Simulation summary

SnGe (space group #69), ε_biax = +3% in the (001) plane
functional: DFT (PBE)
volume per atom: 24.6 A^3/atom

Ba2GaNbO6 (space group #25)
functional: PET-OMAD-S (machine-learned potential)
remark: doubtful
bulk modulus B: 150 GPa

AgInSn2 (space group #187)
functional: r2SCAN meta-GGA
remark: doubtful
distance from In to its farthest first-shell neighbor: 3.226 Å

Fe2PtNi9 (space group #123), +3% biaxial (001) strain at constant perpendicular cell length
functional: DFT (PBE)
total magnetic moment per atom: 0.95 μB/atom